First-principles data

With rev-vdW-DF2//r2SCAN+rVV10, we obtain for tetrakis(dimethylamido)titanium adsorbed on NH$_{2}$/NH-terminated amorphous Si$_{3}$N$_{4}$ (4.3 NH$_{2}$/nm², 4.3 NH/nm²) (1.16 nm² periodic slab model) (remark: not checked against measurements; one patch of a glass that a learned potential made; the slab has a lower form) a molecular adsorption energy, E(surface + molecule) − E(surface) − E(molecule) of -0.82 eV.